formula	space group	system	method	result
SnZnSc2O6	R3, rhombohedral	uniaxial [0001] strain of +1%	r2SCAN	minimum optical phonon frequency ω_min at the Γ point (imaginary modes negative) 107.3 cm-1; relative permittivity ε_r (electronic contribution, averaged over directions) 4.290; mean long-wavelength refractive index 2.071; optical anisotropy Δn (n_e − n_o) -0.042
NaBrF2	P63/mmc, hexagonal	-	HSE06+BSE	binding energy E_b of the lowest-energy direct exciton 2.680 eV
Ca2BaI2Br4	C2, monoclinic	-	PBEsol	relative permittivity ε_r (electronic contribution, averaged over directions) 3.412; mean long-wavelength refractive index 1.847
ZnHgMg2Se4	P-4m2, tetragonal	-	WC	heat of formation -0.8 eV/atom